r2SCAN with semicore states run on amorphous InGaZnO₄ cooled from the melt at 270 K/ps, O atom (bonded to 1 In and 2 Ga at 1.90 to 2.17 Å), quenched sample no. 5, free of defects (remark: such values missed their lab check; a learned potential made the glass) finished: oxygen-17 quadrupolar coupling C_Q = 3.57 MHz